At the PBEsol level, a (11-20)-cut slab of Ba-Pd-Zn compound Ba6Pd2Zn (thickness ≈ 8 Å, indices referred to the ordered cell, Sr substituted for the outermost Ba) shows a calculated band gap of 0.00 eV.